Calculated properties

| Formula | Space group | Method | Largest spin magnetic moment in an atom-centered sphere [Bohr magnetons] | Energy of the most stable non-altermagnetic spin configuration with respect to the most stable altermagnetic one [meV per magnetic atom] |
|---|---|---|---|---|
| hexagonal Ce3Al | P63/mmc | r²SCAN | 0.78 | -27 |